- Ruddlesden-Popper Sr3Fe2O6 (I4/mmm), Cd substituting for Fe, 1 in 8: DFT (PBEsol) (remark: not the ground state; doubtful) spin polarisation near the Fermi level -63.61 %
- ordered Cd<sub>0.6</sub>Zn<sub>0.4</sub>Te<sub>0.6</sub>Se<sub>0.4</sub> (Cm, no. 8): HSE06 hybrid DFT shear modulus (Hill average) 18.66 GPa, Young's modulus (Hill average) 49.36 GPa, energy of mixing from Cd3Zn2Se5 and Cd3Zn2Te5 in the Cm structure 15.23 meV/atom, Poisson's ratio (Hill average) 0.323, longitudinal speed of sound in a polycrystal 3.573 km/s, transverse speed of sound in a polycrystal 1.829 km/s
- Eu2CN2Cl2 (C2/m), (100) surface, 9.4 Å film: PBEsol+SOC surface energy 0.7 J/m2
- LaGa2 (Cmmm), Y substituting for La, under -2.4% of biaxial strain in the (11-20) plane, 25% Y: DFT (PBEsol) density of states within about 0.4 eV of the Fermi level 0.554 states/eV per atom